- In-Ga-O in the amorphous phase (In:Ga at. ratio 2:1), O atom (neighbours In at 2.05 Å (which has 5 O), In at 2.06 Å (5 O), In at 2.16 Å (6 O); 2.6 Å from the defect) at an O vacancy (charge +2; the missing O was bonded to 4 In; nearest metals In at 2.3 Å, In at 2.4 Å, In at 2.5 Å, In at 2.8 Å and In at 3.0 Å), 1 eV broadening applied, energy calibrant: measured ZnO peak: LAK with a full core hole on r²SCAN geometries (remark: not checked against measurements; a learned potential made the glass) peak cross-section of the O K-edge absorption (1st of 4 peaks) 0.88 Mb, peak cross-section of the O K-edge absorption (2nd of 4 peaks) 0.54 Mb, peak cross-section of the O K-edge absorption (3rd of 4 peaks) 0.57 Mb, peak cross-section of the O K-edge absorption (4th of 4 peaks) 0.41 Mb
- wurtzite AlN (P63mc), Co on Al's site, charge +1, spin 5/2, about C3v symmetry, nucleus: Al with 4 N at 1.88 to 1.94 Å, 3.1 Å from the atom with the most spin, mean of 3 alike: r²SCAN on HSE06 geometries quadrupole coupling eQVzz/h of ²⁷Al 6.21 MHz, net spin on the atom (in its Voronoi cell) 0.013 electrons
- ordered In₀.₁₂₅Al₀.₈₇₅N (Cm), Pt atom occupying an In lattice site, alloy with ordered site occupancies: HSE (remark: spin-orbit coupling matters here, and is left out; less sure for a partly filled d or f shell; the host's gap may be too narrow) transition level above valence band (-1/-2) 3.53 eV, transition level below conduction band (-1/-2) 1.01 eV, transition level above valence band (-2/-3) 4.14 eV, transition level below conduction band (-2/-3) 0.40 eV
- hydroxylated anatase TiO₂(001) surface with a terminal OH density of 4.7 nm⁻², reaction O-H* + O-Ti(OMe)3* → (O)2Ti(OMe)2* + MeOH (later ligand exchange; following O-H* + Ti(OMe)4 → O-Ti(OMe)3* + MeOH; the grafted Ti is bonded to one O and one OH of the surface), periodic surface cell, 1.28 nm²: rev-vdW-DF2//r²SCAN+rVV10 (remark: not checked against measurements) reaction energy (to the separated products, at the best site found) 0.69 eV